Simulation summary

Crystal, System, Functional, Remark, Result
(2×1)-reconstructed Si(100) surface with each dimer capped by one NH2 and one H and all NH2 on the same side of the row, "band of the rock of NH2 bonded to Si (4 modes per cell), 1.2 nm² surface cell", r2SCAN+rVV10, -, intensity-weighted band center in the harmonic approximation 862 cm^-1; harmonic frequency of the deuterated isotopologue (D replacing H) 655 cm^-1
amorphous SiO2 with a surface OH density of 4.1 nm⁻², "band of the O-H stretch of hydrogen-bonded OH bonded to Si (the higher in wavenumber of 2 such; one mode per cell) at the reacting site before the step O-H* + O-SiH3* → (O)2SiH2* + H2 (earlier: SiH3(NiPr2) binds at O-H and loses NiPr2 as HNiPr2), 1.5 nm² surface cell", DFT-PBEsol, "such values missed their lab check in r2SCAN+rVV10; one small patch, and a learned potential made the glass", harmonic frequency 3464 cm^-1